Simulation summary

| Formula | System | Theory | Remark | Result |
|---|---|---|---|---|
| Si | complex of a H interstitial defect and Pd on a lattice site, charge -1, C1 but nearly Cs symmetry, local vibrational mode: the only one, mainly a stretch of Pd-H | PBEsol at r2SCAN's lattice | the structure may be metastable in r2SCAN; the ground state's spin is unsure | harmonic frequency calculated in the 64-atom host supercell with one k-point 1766 1/cm |
| amorphous SiO2 with 4.1 OH per nm² | band of the umbrella of SiH3 bonded to O (one mode per cell) at the reacting site after the step O-H* + SiH3(NiPr2) → O-SiH3* + HNiPr2, 1.5 nm² cell | r2SCAN+rVV10 | such values missed their lab check in r2SCAN+rVV10; one small patch, and a learned potential made the glass; the product may have lower forms | harmonic normal-mode frequency 983 1/cm |